Simulation summary

[r2SCAN] NbRuRhPt [Pmmm]: Im ε_inter at ħω = 3 eV = 33, Im ε_inter at ħω = 5 eV = 8.2
[r2SCAN] tetragonal Rh₂CoSb: Im ε_inter at ħω = 3 eV = 18, Im ε_inter at ħω = 5 eV = 7.4
[r2SCAN] orthorhombic LaAu₂Al [Pnma]: Im ε_inter at ħω = 3 eV = 9.2, Im ε_inter at ħω = 5 eV = 7.9
[r2SCAN] monoclinic La₆C₂NS₃ [C2/m]: Im ε_inter at ħω = 3 eV = 4.0, Im ε_inter at ħω = 5 eV = 7.7
[r2SCAN] cubic Zr₂TcRu [Fm3̄m]: Im ε_inter at ħω = 0.5 eV = 13, Im ε_inter at ħω = 0.75 eV = 9.8, Im ε_inter at ħω = 1 eV = 10, Im ε_inter at ħω = 1.25 eV = 10, Im ε_inter at ħω = 1.5 eV = 11, Im ε_inter at ħω = 2 eV = 25
[r2SCAN] BaInGe [P63/mmc]: Im ε_inter at ħω = 0.5 eV = 24, Im ε_inter at ħω = 0.75 eV = 14, Im ε_inter at ħω = 1 eV = 13, Im ε_inter at ħω = 1.25 eV = 12, Im ε_inter at ħω = 1.5 eV = 14, Im ε_inter at ħω = 2 eV = 18
[r2SCAN] orthorhombic CaPt₂Zn₅ [Immm]: Im ε_inter at ħω = 0.5 eV = 78, Im ε_inter at ħω = 0.75 eV = 66, Im ε_inter at ħω = 1 eV = 39, Im ε_inter at ħω = 1.25 eV = 27, Im ε_inter at ħω = 1.5 eV = 22, Im ε_inter at ħω = 2 eV = 16
[r2SCAN] monoclinic MgAg₈Au₂ [C2/m]: Im ε_inter at ħω = 3 eV = 3.2, Im ε_inter at ħω = 5 eV = 3.9
[r2SCAN] tetragonal V₄W₄Mo [I4/mmm]: Im ε_inter at ħω = 0.5 eV = 73, Im ε_inter at ħω = 0.75 eV = 45, Im ε_inter at ħω = 1 eV = 34, Im ε_inter at ħω = 1.25 eV = 32, Im ε_inter at ħω = 1.5 eV = 31, Im ε_inter at ħω = 2 eV = 24
[r2SCAN] Mg6ZnIn2 [P42/mnm]: Im ε_inter at ħω = 3 eV = 4.9, Im ε_inter at ħω = 5 eV = 1.0
[r2SCAN] cubic Ba₄YCu₃O₉ [Pm3̄n]: Im ε_inter at ħω = 0.5 eV = 0.79, Im ε_inter at ħω = 0.75 eV = 0.26, Im ε_inter at ħω = 1 eV = 0.42, Im ε_inter at ħω = 1.25 eV = 0.89, Im ε_inter at ħω = 1.5 eV = 1.0, Im ε_inter at ħω = 2 eV = 0.78
[r2SCAN] tetragonal Ti₂IrIn [P4/mmm]: Im ε_inter at ħω = 3 eV = 21, Im ε_inter at ħω = 5 eV = 14
[r2SCAN] hexagonal LaAu₂Al₃ [P6/mmm]: Im ε_inter at ħω = 0.5 eV = 46, Im ε_inter at ħω = 0.75 eV = 44, Im ε_inter at ħω = 1 eV = 30, Im ε_inter at ħω = 1.25 eV = 24, Im ε_inter at ħω = 1.5 eV = 24, Im ε_inter at ħω = 2 eV = 20
[r2SCAN] hexagonal Ti₄ZnSnN₂ [P6̄m2]: Im ε_inter at ħω = 0.5 eV = 60, Im ε_inter at ħω = 0.75 eV = 40, Im ε_inter at ħω = 1 eV = 52, Im ε_inter at ħω = 1.25 eV = 34, Im ε_inter at ħω = 1.5 eV = 23, Im ε_inter at ħω = 2 eV = 20
[r2SCAN] monoclinic BaAu₂In₅ [C2/m]: Im ε_inter at ħω = 0.5 eV = 60, Im ε_inter at ħω = 0.75 eV = 53, Im ε_inter at ħω = 1 eV = 52, Im ε_inter at ħω = 1.25 eV = 41, Im ε_inter at ħω = 1.5 eV = 42, Im ε_inter at ħω = 2 eV = 26
[r2SCAN] ScMg3Ag4 [P4/mmm]: Im ε_inter at ħω = 0.5 eV = 74, Im ε_inter at ħω = 0.75 eV = 55, Im ε_inter at ħω = 1 eV = 30, Im ε_inter at ħω = 1.25 eV = 17, Im ε_inter at ħω = 1.5 eV = 12, Im ε_inter at ħω = 2 eV = 15